Calculated properties

InMgBi (space group P4/nmm) / SevenNet-0 (machine-learned potential) / lowest zone-center optical phonon frequency (negative if imaginary): 11.01 1/cm